crystal	system	method	remark	result
the reaction 1/3 [CuCl]3(g) + 1/2 HCHO(g) → Cu(s) + 1/2 CO(g) + HCl(g)	-	ωB97M-V with measured sublimation enthalpies	this method missed its lab check	298 K reaction enthalpy -0.04 eV
an extra Ge atom in amorphous Ta50N32O18	relaxed from the largest voids, mean over sites	RPBE on r2SCAN geometries	not checked against measurements; a learned potential made the glass	solution energy referenced to bulk Ge 1.07 eV
BN (boron nitride)	recoiling N atom, hexagonal BN structure, bonded to 3 B, 192-atom cell at 0 K, at r2SCAN+rVV10's lattice, kicked along [1 -0.27 -0.73 -0.74], 64° from pointing at a bonded neighbour, on a line that passes 0.7 Å from the B atom 4.0 Å ahead, one trajectory after a recoil of 29.7 eV	PBEsol on r2SCAN geometries	not checked against measurements	maximum potential energy along the trajectory relative to the perfect crystal 21.00 eV
substitutional Co at the Al site of the Σ5 (310)[001] symmetric tilt grain boundary in CsCl-type IrAl	one solute atom per 0.85 nm²	DFT (PBEsol)	not checked against measurements	minimum segregation energy over all sites, relative to a substitutional site in bulk IrAl (negative if bound) -0.17 eV